DFT results

According to DFT (r2SCAN), Bi2Se3 in R-3m has an EPC constant λ at a p-type doping level of 0.1 holes/atom (r2SCAN) of 0.52, a logarithmic average phonon frequency ω_log at 0.1 holes per atom in r2SCAN of 9.0 meV, a T_c (anisotropic, r2SCAN, 0.1 holes/atom) of 1.4 K and a r2SCAN T_c for p-type doping of 0.1 holes per atom of 1.3 K.